Relaxed structures from a DFT study of an O vacancy near the interface of amorphous HfO2 on amorphous Al2O3

They can include metastable forms and reference structures, such as a clean host or a free molecule. Learned potentials proposed many of the starting structures, and made any amorphous part.

A periodic cell (Al52Hf40O157, charge +2), relaxed in r2SCAN:
249
Lattice="11 0 0 0 11 0 0 0 23.3476" pbc="T T T"
Al 7.76 5.703 0.051
Al 3.284 7.258 0.103
O 0.759 4.555 0.178
Hf 10.979 6.6 0.279
Hf 1.161 9.526 0.368
O 2.301 0.243 0.465
Hf 4.827 2.249 0.496
O 9.741 3.005 0.502
O 3.712 5.578 0.631
O 7.014 7.215 0.668
Hf 8.212 1.782 0.806
Hf 7.976 8.924 1.12
Hf 4.492 10.017 1.075
O 9.929 8.187 1.176
O 1.657 7.692 1.259
O 4.386 7.892 1.42
O 8.569 10.927 1.457
O 1.025 2.034 1.64
O 7.482 4.966 1.649
Hf 5.361 5.853 1.903
O 6.27 9.81 1.911
O 4.357 1.078 2.009
O 5.059 3.754 1.962
O 10.166 5.638 2.02
Hf 0.072 3.821 2.189
O 0.703 10.002 2.296
O 7.003 1.73 2.54
Hf 2.319 0.785 2.746
O 3.259 9.94 2.671
O 1.657 4.466 3.054
Hf 10.596 8.45 3.147
Hf 2.851 7.99 3.166
O 8.412 9.056 3.198
Hf 8.438 5.276 3.397
O 3.893 6.291 3.375
Hf 7.359 10.913 3.434
O 6.582 6.462 3.53
O 9.558 3.487 3.557
Hf 5.322 2.639 3.679
O 1.086 7.291 3.788
O 3.491 1.861 4.116
O 9.421 6.998 4.169
O 1.264 0.888 4.434
O 7.091 3.934 4.357
O 8.999 0.576 4.454
O 4.556 4.24 4.606
Hf 2.664 5.086 4.629
Hf 7.484 7.934 4.767
O 6.367 9.739 4.785
O 3.234 8.469 5.041
O 10.739 9.198 5.007
O 6.5 1.498 5.085
Hf 8.43 2.506 5.071
Hf 10.785 0.136 5.494
O 1.89 3.477 5.543
Hf 5.779 5.538 5.646
O 7.808 5.999 5.693
O 5.773 7.545 5.906
Hf 10.659 7.184 6.03
O 4.19 0.238 6.058
Hf 2.655 1.617 6.085
O 10.146 5.101 6.088
O 1.458 6.047 6.055
Hf 4.673 9.27 6.066
O 10.316 2.089 6.184
O 8.579 8.591 6.257
O 3.908 5.656 6.656
O 1.446 0.025 6.813
O 4.352 2.786 6.882
O 8.155 3.194 6.907
Hf 0.691 4.137 7.023
Hf 5.67 1.228 7.163
O 0.996 8.21 7.303
O 7.756 0.839 7.447
O 9.932 10.637 7.43
O 6.384 5.032 7.529
Hf 8.505 5.131 7.471
Hf 7.95 9.846 7.584
Hf 2.632 6.945 7.699
O 5.904 10.128 7.694
O 1.66 2.443 7.828
O 9.688 6.92 7.822
O 3.746 8.697 7.885
Hf 9.447 1.797 8.076
Hf 0.696 9.938 8.346
O 10.124 3.808 8.398
Hf 4.83 4.111 8.439
O 1.501 5.365 8.429
O 3.917 0.825 8.672
O 5.995 2.436 8.801
O 4.12 5.936 9.293
O 0.051 0.847 9.362
O 8.42 9.218 9.359
Hf 4.322 9.965 9.442
O 8.438 5.487 9.531
Hf 2.234 1.684 9.62
O 3.26 3.526 9.669
O 2.158 10.361 9.745
Hf 9.489 7.332 9.831
O 0.033 8.696 9.896
O 8.894 2.188 9.98
O 2.272 7.337 9.951
O 5.803 8.487 10.018
Hf 2.225 5.233 10.295
O 5.934 10.992 10.377
O 0.877 3.732 10.546
Hf 9.686 4.04 10.478
Hf 5.582 1.959 10.741
O 5.682 4.031 10.689
Hf 4.534 7.175 10.86
O 10.619 6.032 10.969
Hf 7.286 9.607 11.047
O 3.737 1.502 11.246
Hf 10.24 0.84 11.274
Hf 1.541 8.908 11.338
O 3.661 8.995 11.269
O 8.446 7.869 11.482
O 1.319 1.426 11.62
O 8.318 0.239 11.741
Al 6.683 4.843 11.802
O 6.193 6.536 11.949
O 8.377 4.466 11.989
O 3.216 5.963 12.011
O 10.222 2.704 12.1
O 10.995 10.107 12.091
Al 0.933 3.158 12.237
O 6.489 1.99 12.586
Al 2.77 1.16 12.719
Al 10.748 6.261 12.735
O 1.098 7.455 12.834
Al 7.517 7.34 12.938
O 6.868 9.079 12.99
O 0.696 4.778 13.099
O 2.111 10.425 13.243
Al 8.153 1.293 13.272
O 2.323 2.909 13.38
O 4.267 0.524 13.596
O 6.596 4.558 13.605
O 9.077 6.328 13.559
Al 2.635 6.623 13.596
O 9.851 0.732 13.668
Al 8.375 4.516 13.902
Al 0.334 10.655 13.869
Al 5.667 1.401 14.037
O 3.511 8.141 14.034
O 8.621 2.791 14.245
Al 3.557 9.962 14.27
Al 5.151 4.343 14.444
O 4.324 5.793 14.397
O 7.057 0.41 14.493
Al 1.526 4.101 14.689
O 6.725 7.25 14.697
Al 6.818 9.642 14.671
O 0.87 1.21 14.914
Al 10.216 2.107 14.893
Al 4.887 7.439 14.995
O 1.947 5.851 15.108
O 5.24 2.745 15.172
O 10.78 9.62 15.203
O 10.824 3.816 15.335
O 5.154 9.427 15.306
O 8.384 5.189 15.743
O 8.178 9.1 15.678
Al 8.185 7.214 15.834
O 3.078 10.825 15.773
O 2.41 3.235 16.002
Al 2.209 1.369 16.05
O 9.961 7.063 16.209
O 9.606 1.202 16.291
Al 9.296 10.391 16.338
Al 10.299 5.213 16.392
Al 0.048 8.447 16.502
O 4.323 7.1 16.668
Al 5.567 2.367 16.949
Al 2.314 6.276 16.858
Al 4.34 10.314 16.983
O 7.25 2.986 17.161
O 1.643 7.955 17.159
O 5.369 0.71 17.262
Al 7.853 4.723 17.39
O 0.728 5.553 17.358
O 7.266 6.862 17.438
Al 8.437 1.67 17.485
O 10.344 9.708 17.627
O 7.978 10.975 17.581
O 2.63 1.591 17.752
Al 2.594 3.414 17.8
Al 5.563 7.523 17.834
O 4.63 3.447 17.904
O 9.583 4.46 17.937
O 5.494 9.258 17.962
O 3.067 5.238 18.154
O 2.977 10.107 18.225
Al 6.828 10.217 18.647
Al 2.088 8.71 18.704
Al 4.666 4.91 18.841
O 1.111 3.526 18.865
Al 0.183 5.065 19.024
O 9.028 2.065 19.071
O 7.545 5.012 19.132
O 5.326 6.5 19.238
Al 10.697 10.427 19.215
Al 2.727 0.568 19.269
Al 7.913 6.891 19.328
O 7.557 8.772 19.438
O 0.874 0.686 19.54
O 9.626 6.888 19.543
Al 8.82 3.803 19.641
O 0.643 9.024 19.689
O 1.014 6.327 20.006
O 3.03 7.962 19.967
O 6.685 0.376 20.059
O 2.778 2.127 20.22
Al 0.99 2.367 20.18
O 9.425 10.767 20.367
Al 8.224 1.246 20.505
O 10.297 4.177 20.549
O 5.103 4.371 20.503
Al 10.894 7.619 20.469
O 3.735 10.709 20.593
Al 2.564 6.415 20.843
O 7.843 3.012 20.896
O 7.199 6.954 21.041
Al 5.651 6.087 21.133
Al 3.713 3.198 21.167
O 2.728 4.67 21.182
Al 7.187 8.697 21.176
Al 3.921 8.942 21.179
Al 5.301 0.281 21.287
O 5.136 2.15 21.491
O 5.619 9.369 21.472
Al 6.394 3.451 21.678
O 4.261 7.001 21.776
O 0.536 2.425 21.926
Al 9.445 10.547 22.118
O 10.966 8.167 22.185
O 8.415 0.96 22.288
Al 10.406 3.89 22.379
O 8.286 9.258 22.438
O 6.389 5.064 22.456
O 1.879 6.507 22.518
O 9.42 5.521 22.739
O 3.107 9.025 22.838
O 10.931 10.951 22.929
O 3.213 3.064 22.977
Al 2.482 4.735 23.002
O 5.241 0.32 23.085
Al 0.987 1.396 23.318
O 6.697 2.739 23.333

A periodic cell (Al52Hf40O157, charge +1, net moment 1 μB), relaxed in r2SCAN:
249
Lattice="11 0 0 0 11 0 0 0 23.3476" pbc="T T T"
Al 3.476 7.219 0.017
O 0.754 4.555 0.138
Hf 10.964 6.583 0.256
Hf 1.165 9.522 0.345
O 2.326 0.221 0.43
Hf 4.836 2.253 0.492
O 9.727 3.009 0.499
O 3.791 5.552 0.611
O 6.89 7.219 0.62
Hf 8.189 1.778 0.774
Hf 7.915 8.909 1.133
Hf 4.463 10.038 1.096
O 9.758 8.042 1.15
O 8.511 10.911 1.402
O 1.339 7.735 1.453
O 4.325 7.887 1.457
O 1.024 2.003 1.598
O 7.497 5.015 1.603
Hf 5.417 5.822 1.895
O 4.328 1.049 1.985
O 5.091 3.735 1.984
O 10.215 5.607 2.021
O 6.215 9.792 1.971
Hf 0.047 3.769 2.132
O 0.585 10.068 2.214
O 6.977 1.724 2.489
Hf 2.324 0.798 2.731
O 3.175 9.911 2.68
O 1.689 4.354 2.977
Hf 10.707 8.335 2.995
Hf 2.895 7.945 3.229
O 8.457 9.072 3.161
Hf 8.479 5.28 3.365
O 3.916 6.24 3.358
Hf 7.396 10.926 3.424
O 9.568 3.47 3.519
O 6.616 6.485 3.515
Hf 5.368 2.639 3.721
O 1.169 7.183 3.916
O 3.514 1.883 4.1
O 9.492 6.998 4.091
O 7.117 3.929 4.332
O 9.077 0.554 4.386
O 1.342 0.844 4.445
Hf 2.641 4.992 4.53
O 4.575 4.264 4.626
Hf 7.608 7.96 4.738
O 6.481 9.741 4.803
O 10.84 9.133 4.882
O 6.596 1.468 5.028
Hf 8.495 2.469 5.05
O 3.362 8.349 5.098
Hf 10.843 0.051 5.44
Hf 5.883 5.572 5.549
O 1.952 3.445 5.594
O 7.942 5.974 5.558
Hf 10.834 7.172 5.939
O 5.918 7.554 5.925
O 4.301 0.228 5.997
Hf 2.729 1.564 6.103
O 10.389 2.004 6.113
O 10.325 5.079 6.052
O 1.616 5.979 6.074
Hf 4.789 9.288 6.082
O 8.692 8.56 6.251
O 4.482 2.729 6.774
O 1.509 10.97 6.801
O 8.311 3.185 6.868
O 4.17 5.645 6.864
Hf 0.844 4.149 7.145
Hf 5.745 1.183 7.266
O 6.578 4.952 7.346
Hf 8.658 5.163 7.337
O 1.091 8.209 7.252
O 7.855 0.811 7.378
O 10.025 10.587 7.393
Hf 2.777 7.003 7.556
Hf 8.047 9.818 7.576
O 6.019 10.105 7.691
O 9.879 6.895 7.783
O 3.783 8.829 7.836
O 1.744 2.41 7.854
Hf 9.578 1.743 8.001
Hf 5.003 4.092 8.207
Hf 0.783 9.921 8.356
O 10.166 3.81 8.469
O 1.887 5.239 8.466
O 3.978 0.798 8.557
O 6.105 2.485 8.843
O 8.336 5.64 9.338
O 0.081 0.817 9.351
O 8.52 9.226 9.376
O 3.144 6.983 9.527
Hf 4.303 10.061 9.507
O 3.748 3.255 9.601
Hf 2.255 1.69 9.708
O 2.163 10.442 9.742
Hf 9.536 7.282 9.815
O 8.882 2.007 9.861
O 0.284 8.473 9.931
O 5.03 5.379 10.021
O 5.792 8.618 10.038
Hf 2.855 4.979 10.286
O 5.911 0.1 10.445
Hf 9.118 3.991 10.351
O 1.486 3.572 10.566
Hf 5.529 2.091 10.902
Hf 4.573 7.331 10.937
O 7.225 3.741 10.959
O 10.316 5.771 10.968
Hf 7.317 9.657 11.057
Hf 10.162 0.974 11.245
O 3.66 1.301 11.256
O 3.507 9.038 11.278
O 8.49 7.862 11.481
Al 6.087 4.886 11.603
Hf 1.409 9.014 11.569
O 1.178 1.404 11.721
O 8.288 0.28 11.762
O 10.164 2.998 11.832
O 3.068 6.157 11.938
O 6.168 6.619 11.959
O 4.718 3.818 12.122
O 10.841 10.145 12.08
Al 0.924 3.234 12.185
Al 10.682 6.115 12.663
Al 2.702 1.179 12.771
O 6.334 1.777 12.76
O 0.922 7.432 12.808
Al 7.523 7.261 12.911
O 6.892 9.052 12.958
O 0.741 4.78 13.122
Al 8.005 1.283 13.308
O 1.973 10.386 13.253
O 2.207 2.857 13.438
O 6.677 4.713 13.433
O 8.997 6.051 13.406
O 9.844 0.939 13.544
Al 2.575 6.554 13.605
O 4.105 0.518 13.735
Al 5.037 4.239 13.851
Al 0.214 10.746 13.872
O 3.398 8.106 14.027
O 8.55 2.854 14.204
Al 8.203 4.569 14.187
O 4.286 5.767 14.253
Al 3.432 9.909 14.29
Al 5.551 1.265 14.371
O 7.099 0.308 14.566
Al 1.484 4.055 14.73
O 6.724 7.297 14.711
Al 6.776 9.545 14.662
Al 10.141 2.17 14.906
O 0.757 1.189 14.978
O 5.229 2.934 15.038
Al 4.823 7.35 14.954
O 1.916 5.812 15.142
O 5.078 9.396 15.244
O 10.627 9.666 15.159
O 10.741 3.856 15.366
O 8.102 9.094 15.762
O 2.85 10.641 15.81
O 8.274 5.254 15.863
O 2.319 3.149 16.041
Al 8.11 7.268 15.952
Al 2.126 1.285 16.078
O 9.462 1.224 16.24
O 9.911 7.084 16.17
Al 9.183 10.421 16.337
O 5.188 0.841 16.468
Al 10.199 5.224 16.477
Al 10.988 8.49 16.458
O 4.298 7.175 16.655
Al 5.441 2.534 16.776
Al 2.248 6.255 16.866
Al 4.318 10.315 16.855
O 1.583 7.972 17.136
O 7.15 2.962 17.203
O 0.649 5.59 17.417
Al 8.349 1.695 17.488
Al 7.52 4.784 17.461
O 7.269 6.991 17.547
O 7.885 0.004 17.611
O 10.288 9.754 17.6
O 2.51 1.5 17.777
Al 2.583 3.346 17.82
Al 5.526 7.577 17.839
O 5.531 9.365 17.92
O 4.462 3.195 18.039
O 9.477 4.47 17.973
O 3.103 5.192 18.043
O 3.059 10.091 18.261
Al 4.794 4.875 18.605
Al 2.092 8.721 18.666
Al 6.891 10.153 18.732
O 1.1 3.538 18.89
O 9.033 2.043 19.052
Al 0.146 5.068 19.068
O 5.261 6.553 19.243
Al 10.665 10.426 19.2
Al 2.687 0.543 19.298
O 7.54 5.076 19.258
Al 7.934 6.904 19.378
O 7.581 8.761 19.532
O 0.838 0.663 19.59
Al 8.803 3.805 19.6
O 9.647 6.906 19.567
O 0.632 9.027 19.642
O 2.977 7.978 19.99
O 6.652 0.382 20.054
O 1.004 6.301 20.086
O 2.738 2.11 20.247
Al 0.96 2.359 20.181
O 5.096 4.349 20.396
O 9.389 10.738 20.356
Al 8.216 1.243 20.481
Al 10.916 7.64 20.472
O 10.268 4.161 20.55
O 3.698 10.717 20.644
O 7.819 2.989 20.849
Al 2.574 6.419 20.868
Al 5.647 6.043 21.015
Al 3.714 3.222 21.107
O 7.2 6.939 21.1
O 2.738 4.691 21.227
Al 7.157 8.669 21.249
Al 3.899 8.959 21.169
Al 5.282 0.287 21.299
O 5.107 2.147 21.493
O 5.596 9.375 21.467
Al 6.37 3.444 21.615
O 4.298 6.995 21.736
O 0.51 2.42 21.924
Al 9.434 10.54 22.113
O 10.991 8.188 22.193
O 8.425 0.967 22.263
Al 10.384 3.882 22.362
O 6.342 5.04 22.401
O 8.273 9.261 22.461
O 1.945 6.558 22.615
O 9.392 5.513 22.727
O 3.127 8.984 22.866
O 10.948 10.936 22.883
O 3.212 3.051 22.985
Al 2.502 4.725 23.027
O 5.27 0.312 23.1
Al 1.017 1.374 23.275
O 6.696 2.746 23.292
Al 7.707 5.742 23.308

A periodic cell (Al52Hf40O157, charge +1, net moment 1 μB), relaxed in r2SCAN:
249
Lattice="11 0 0 0 11 0 0 0 23.3476" pbc="T T T"
Al 7.758 5.72 0.03
Al 3.293 7.263 0.072
O 0.761 4.564 0.164
Hf 10.985 6.609 0.266
O 2.302 0.256 0.443
Hf 1.168 9.535 0.353
Hf 4.827 2.278 0.477
O 9.734 3.027 0.493
O 3.713 5.585 0.613
O 7.015 7.225 0.668
Hf 8.205 1.804 0.794
Hf 4.499 10.032 1.041
Hf 7.978 8.934 1.111
O 1.664 7.699 1.234
O 9.929 8.193 1.169
O 4.391 7.9 1.395
O 8.562 10.945 1.45
O 1.023 2.039 1.63
O 7.486 4.976 1.631
Hf 5.362 5.869 1.883
O 6.267 9.82 1.902
O 4.347 1.109 1.992
O 5.062 3.776 1.958
O 10.171 5.652 2.014
Hf 0.074 3.832 2.177
O 0.709 10 2.288
O 6.995 1.743 2.531
O 3.261 9.957 2.623
Hf 2.323 0.798 2.737
O 1.651 4.465 3.059
Hf 2.865 8.003 3.126
Hf 10.612 8.44 3.136
O 8.416 9.065 3.188
Hf 8.432 5.279 3.378
O 3.9 6.3 3.359
Hf 7.366 10.926 3.42
O 9.555 3.493 3.542
O 6.584 6.474 3.519
Hf 5.315 2.653 3.672
O 1.113 7.285 3.753
O 3.497 1.857 4.123
O 9.417 6.996 4.165
O 7.093 3.949 4.345
O 8.998 0.594 4.449
O 1.267 0.903 4.432
O 4.54 4.24 4.617
Hf 2.649 5.133 4.638
Hf 7.476 7.944 4.754
O 6.381 9.762 4.787
O 3.235 8.545 4.982
O 10.741 9.204 4.986
O 6.497 1.52 5.085
Hf 8.425 2.522 5.07
Hf 10.787 0.139 5.484
O 1.917 3.499 5.56
Hf 5.741 5.562 5.649
O 7.779 6.024 5.713
O 5.781 7.582 5.898
O 1.369 6.044 6.042
Hf 10.588 7.182 6.037
O 4.203 0.263 6.061
Hf 2.658 1.629 6.098
O 10.086 5.076 6.084
Hf 4.663 9.282 6.057
O 10.308 2.103 6.185
O 8.595 8.585 6.244
O 3.842 5.835 6.498
O 1.443 0.025 6.808
O 8.114 3.182 6.916
O 4.375 2.812 6.956
Hf 0.654 4.125 7.006
Hf 5.676 1.233 7.17
O 0.956 8.217 7.285
O 7.755 0.824 7.442
O 9.925 10.633 7.411
O 6.32 5.032 7.524
Hf 8.464 5.12 7.471
Hf 7.944 9.835 7.575
Hf 2.578 6.954 7.671
O 5.9 10.126 7.7
O 1.635 2.432 7.824
O 9.66 6.905 7.828
O 3.72 8.699 7.858
Hf 9.44 1.79 8.082
Hf 0.681 9.938 8.347
O 10.096 3.801 8.402
O 1.503 5.338 8.4
Hf 4.898 4.046 8.58
O 3.897 0.801 8.656
O 6.029 2.362 8.877
O 4.131 5.907 9.28
O 0.029 0.828 9.357
O 8.419 9.223 9.354
Hf 4.308 9.94 9.428
O 8.415 5.481 9.521
Hf 2.232 1.668 9.611
O 3.221 3.517 9.664
O 2.149 10.346 9.739
Hf 9.473 7.319 9.837
O 2.247 7.315 9.913
O 0.02 8.685 9.893
O 8.874 2.172 9.979
O 5.81 8.457 10.004
Hf 2.204 5.226 10.28
O 5.9 10.948 10.407
O 0.834 3.751 10.547
Hf 9.634 4.036 10.492
O 5.66 3.992 10.722
Hf 5.616 1.899 10.82
Hf 4.552 7.137 10.849
O 10.587 6.029 10.977
Hf 7.281 9.587 11.051
O 3.741 1.502 11.238
O 3.658 8.957 11.237
Hf 10.233 0.823 11.279
Hf 1.543 8.878 11.334
O 8.419 7.85 11.473
O 1.315 1.426 11.591
O 8.302 0.234 11.75
O 8.308 4.434 12.001
Al 6.583 4.765 11.952
O 3.217 5.948 11.984
O 6.174 6.494 11.978
O 10.197 2.685 12.093
O 0.009 10.095 12.092
Al 0.906 3.156 12.229
O 6.52 2.026 12.631
Al 2.77 1.18 12.719
Al 10.765 6.253 12.743
O 1.127 7.435 12.82
Al 7.514 7.309 12.944
O 6.866 9.065 12.986
O 0.675 4.761 13.101
O 2.139 10.441 13.233
Al 8.165 1.294 13.297
O 2.269 2.881 13.377
O 9.091 6.315 13.54
O 4.288 0.574 13.6
Al 2.715 6.589 13.601
O 9.864 0.718 13.667
O 6.611 4.543 13.736
Al 8.396 4.511 13.922
Al 0.357 10.646 13.871
O 3.533 8.159 14
Al 5.669 1.48 14.097
O 8.656 2.783 14.265
Al 3.593 9.983 14.256
O 4.381 5.811 14.392
O 7.053 0.427 14.5
Al 1.548 4.077 14.69
O 6.751 7.255 14.705
Al 6.833 9.66 14.659
O 0.883 1.179 14.916
Al 10.244 2.097 14.904
Al 5.389 4.527 14.953
Al 4.896 7.463 14.984
O 1.978 5.826 15.089
O 10.808 9.605 15.196
O 5.275 2.733 15.304
O 5.176 9.436 15.291
O 10.85 3.796 15.351
O 8.431 5.185 15.746
O 8.201 9.121 15.653
O 3.117 10.83 15.771
Al 8.199 7.239 15.852
Al 2.217 1.357 16.05
O 2.426 3.204 16.008
O 9.972 7.063 16.207
O 9.651 1.188 16.302
Al 9.317 10.385 16.342
Al 10.282 5.193 16.408
Al 0.063 8.433 16.495
O 4.28 7.166 16.648
Al 2.336 6.257 16.835
Al 4.328 10.282 17.006
Al 5.584 2.303 17.054
O 7.275 2.903 17.249
O 1.643 7.931 17.155
Al 7.726 4.706 17.335
O 0.738 5.535 17.35
O 5.417 0.626 17.392
O 7.288 6.959 17.441
Al 8.508 1.654 17.518
O 10.364 9.693 17.622
O 8.017 10.97 17.592
O 2.589 1.549 17.757
Al 2.624 3.374 17.81
Al 5.55 7.507 17.808
O 9.556 4.457 17.94
O 5.463 9.229 17.973
O 4.569 3.255 18.083
O 3.14 5.191 18.064
O 2.952 10.09 18.223
Al 6.764 10.278 18.597
Al 2.078 8.688 18.696
Al 4.757 4.864 18.756
O 1.135 3.521 18.876
Al 0.19 5.046 19.01
O 9.109 2.056 19.099
O 7.518 5.042 19.1
O 5.308 6.496 19.214
Al 10.688 10.408 19.216
Al 2.712 0.548 19.274
Al 7.907 6.943 19.287
O 7.536 8.833 19.421
O 9.613 6.927 19.543
O 0.862 0.665 19.552
Al 8.813 3.827 19.595
O 0.648 9.017 19.693
O 1.018 6.325 19.981
O 3.033 7.96 19.957
O 6.689 0.398 20.062
Al 0.976 2.347 20.175
O 2.754 2.091 20.252
O 9.425 10.756 20.373
Al 8.236 1.256 20.495
O 10.282 4.203 20.537
O 5.112 4.384 20.483
Al 10.895 7.614 20.463
O 3.752 10.701 20.576
O 7.827 3.023 20.846
Al 2.574 6.411 20.817
O 7.191 6.989 21.01
Al 3.715 3.204 21.125
Al 5.656 6.099 21.084
Al 7.188 8.733 21.147
O 2.729 4.671 21.162
Al 3.935 8.941 21.162
Al 5.306 0.297 21.277
O 5.132 2.164 21.48
O 5.621 9.386 21.503
Al 6.389 3.473 21.644
O 4.27 7.009 21.76
O 0.513 2.432 21.918
Al 9.442 10.559 22.118
O 10.972 8.171 22.182
O 8.427 0.984 22.282
Al 10.398 3.904 22.36
O 6.399 5.087 22.427
O 8.282 9.273 22.436
O 1.885 6.511 22.494
O 9.421 5.539 22.731
O 3.109 9.034 22.819
O 10.928 10.959 22.931
O 3.21 3.074 22.96
Al 2.484 4.741 22.977
O 5.255 0.353 23.08
Al 0.986 1.407 23.304
O 6.701 2.766 23.31

A periodic cell (Al52Hf40O157, charge +1, net moment 1 μB), relaxed in r2SCAN:
249
Lattice="11 0 0 0 11 0 0 0 23.3476" pbc="T T T"
Al 7.724 5.72 0.026
O 0.748 4.59 0.148
Hf 10.946 6.621 0.267
O 2.288 0.311 0.364
Hf 1.187 9.59 0.397
Hf 4.824 2.251 0.487
O 9.738 3.003 0.494
O 3.798 5.571 0.598
O 6.872 7.19 0.651
Hf 8.19 1.79 0.789
Hf 4.471 10.045 1.05
Hf 7.874 8.906 1.122
O 9.695 8.037 1.174
O 4.332 7.889 1.434
O 8.469 10.909 1.411
O 1.292 7.771 1.45
O 1.025 2.056 1.607
O 7.478 4.982 1.637
Hf 5.392 5.839 1.925
O 4.312 1.032 1.972
O 5.064 3.736 1.971
O 10.179 5.633 2.039
O 6.175 9.783 2.018
Hf 0.074 3.832 2.179
O 0.467 10.11 2.211
O 2.989 9.902 2.415
O 6.969 1.725 2.52
Hf 2.293 0.832 2.71
Hf 10.654 8.368 3.018
O 1.664 4.461 3.051
Hf 2.847 7.96 3.132
O 8.398 9.07 3.18
Hf 8.45 5.275 3.39
O 3.902 6.276 3.376
Hf 7.372 10.918 3.44
O 9.56 3.475 3.529
O 6.6 6.482 3.534
Hf 5.342 2.653 3.704
O 1.146 7.265 3.928
O 3.517 1.84 4.104
O 9.431 6.997 4.132
O 7.108 3.941 4.344
O 9.019 0.603 4.423
O 1.28 0.906 4.418
O 4.557 4.237 4.635
Hf 2.655 5.114 4.651
Hf 7.533 7.946 4.764
O 3.359 8.702 4.847
O 10.753 9.185 4.892
O 6.514 9.799 4.937
O 6.523 1.522 5.087
Hf 8.457 2.518 5.075
Hf 10.798 0.094 5.438
O 1.935 3.472 5.554
Hf 5.761 5.572 5.649
O 7.807 6.009 5.692
O 5.826 7.591 5.906
O 10.104 5.032 6.022
Hf 10.654 7.175 5.963
O 4.24 0.269 6.075
Hf 2.671 1.605 6.09
O 1.391 5.983 6.091
Hf 4.714 9.286 6.092
O 10.326 2.081 6.173
O 8.682 8.52 6.26
O 3.858 5.888 6.469
O 1.462 0.001 6.773
O 8.129 3.17 6.92
O 4.404 2.814 6.969
Hf 0.665 4.106 7.001
Hf 5.705 1.237 7.18
O 1.002 8.213 7.241
O 7.784 0.809 7.423
Hf 8.504 5.112 7.443
O 9.947 10.609 7.372
O 6.338 5.032 7.514
Hf 7.959 9.816 7.519
Hf 2.586 6.927 7.7
O 5.915 10.134 7.742
O 1.655 2.405 7.817
O 9.755 6.839 7.804
O 3.732 8.689 7.847
Hf 9.469 1.768 8.064
Hf 0.701 9.924 8.319
O 10.116 3.788 8.389
O 1.526 5.3 8.418
Hf 4.937 4.036 8.594
O 3.923 0.802 8.679
O 6.065 2.349 8.89
O 0.039 0.801 9.34
O 4.147 5.893 9.276
O 8.419 9.193 9.302
Hf 4.321 9.931 9.431
O 8.427 5.468 9.497
Hf 2.243 1.658 9.613
O 3.247 3.498 9.665
O 2.16 10.334 9.723
Hf 9.494 7.298 9.795
O 2.261 7.293 9.915
O 0.037 8.67 9.863
O 8.903 2.157 9.965
O 5.814 8.444 10.003
Hf 2.221 5.193 10.288
O 5.895 10.929 10.438
O 0.847 3.722 10.542
Hf 9.639 4.025 10.478
O 5.666 3.979 10.723
Hf 5.607 1.88 10.822
Hf 4.554 7.128 10.849
O 10.596 6.012 10.96
Hf 7.303 9.568 11.022
O 3.658 8.946 11.235
Hf 10.238 0.815 11.264
O 3.733 1.491 11.251
Hf 1.544 8.867 11.319
O 8.434 7.832 11.441
O 1.311 1.407 11.594
O 8.31 0.222 11.731
Al 6.588 4.756 11.947
O 8.313 4.425 11.99
O 3.227 5.935 11.988
O 6.181 6.483 11.971
O 10.196 2.676 12.089
O 0.01 10.078 12.079
Al 0.903 3.14 12.228
O 6.519 2.011 12.625
Al 2.763 1.167 12.727
Al 10.765 6.244 12.726
O 1.127 7.423 12.808
Al 7.528 7.302 12.919
O 6.891 9.055 12.964
O 0.677 4.752 13.092
O 2.135 10.428 13.237
Al 8.166 1.278 13.283
O 2.265 2.872 13.377
O 9.092 6.308 13.527
O 4.281 0.565 13.611
Al 2.709 6.579 13.6
O 9.863 0.704 13.658
O 6.612 4.53 13.729
Al 8.397 4.5 13.914
Al 0.352 10.632 13.86
O 3.528 8.146 14
Al 5.672 1.463 14.093
O 8.654 2.77 14.255
Al 3.589 9.972 14.26
O 4.377 5.795 14.395
O 7.055 0.409 14.489
Al 6.834 9.639 14.642
Al 1.541 4.071 14.685
O 6.749 7.254 14.689
O 0.88 1.171 14.906
Al 10.241 2.088 14.894
Al 5.389 4.512 14.945
Al 4.893 7.451 14.976
O 1.966 5.821 15.093
O 10.805 9.598 15.194
O 5.28 2.718 15.3
O 10.844 3.793 15.348
O 5.175 9.426 15.282
O 8.198 9.113 15.649
O 8.425 5.179 15.736
Al 8.197 7.231 15.835
O 3.109 10.818 15.781
Al 2.206 1.349 16.047
O 2.412 3.197 16.007
O 9.966 7.058 16.198
O 9.652 1.183 16.295
Al 9.311 10.38 16.334
Al 10.274 5.186 16.409
Al 0.055 8.429 16.495
O 4.275 7.157 16.641
Al 2.318 6.255 16.837
Al 4.317 10.273 17.013
Al 5.58 2.292 17.051
O 1.639 7.935 17.162
O 7.27 2.894 17.259
Al 7.713 4.704 17.327
O 5.41 0.615 17.403
O 0.713 5.556 17.372
O 7.288 6.948 17.428
Al 8.515 1.652 17.514
O 10.358 9.693 17.62
O 8.011 10.972 17.581
O 2.555 1.547 17.759
Al 2.593 3.373 17.81
Al 5.55 7.495 17.794
O 9.533 4.444 17.929
O 5.453 9.216 17.973
O 4.547 3.248 18.055
O 3.114 5.185 18.063
O 2.949 10.093 18.244
Al 6.755 10.279 18.58
Al 4.728 4.85 18.739
Al 2.064 8.693 18.704
O 1.102 3.542 18.879
Al 0.151 5.076 19.035
O 9.129 2.034 19.098
O 7.508 5.041 19.098
O 5.296 6.476 19.191
Al 10.673 10.408 19.219
Al 2.692 0.563 19.281
Al 7.924 6.942 19.261
O 7.549 8.831 19.393
O 9.636 6.901 19.505
O 0.846 0.666 19.563
Al 8.792 3.809 19.582
O 0.631 9.014 19.697
O 3.004 7.968 19.985
O 6.681 0.393 20.052
O 0.996 6.316 20.061
O 2.731 2.123 20.245
Al 0.947 2.356 20.163
O 9.407 10.723 20.383
Al 8.239 1.233 20.488
O 10.239 4.213 20.538
O 5.079 4.361 20.463
Al 10.872 7.623 20.477
O 3.727 10.731 20.593
O 7.788 2.986 20.806
Al 2.556 6.431 20.871
Al 5.691 6.067 21.023
O 7.205 6.99 20.976
Al 7.178 8.733 21.116
Al 3.917 8.981 21.142
Al 3.685 3.219 21.152
O 2.712 4.702 21.224
Al 5.307 0.298 21.274
O 5.608 9.387 21.446
O 5.097 2.154 21.505
Al 6.373 3.445 21.63
O 4.325 6.996 21.715
O 0.485 2.451 21.901
Al 9.415 10.526 22.135
O 10.93 8.171 22.197
O 8.43 0.98 22.275
Al 10.373 3.914 22.36
O 6.423 5.064 22.368
O 8.226 9.261 22.443
O 1.954 6.594 22.611
O 9.384 5.52 22.744
O 3.151 9.011 22.841
O 10.918 10.944 22.909
O 3.214 3.088 22.992
Al 2.492 4.758 23.032
O 5.296 0.318 23.083
Al 0.94 1.421 23.277
O 6.692 2.759 23.305
Al 3.51 7.236 23.326
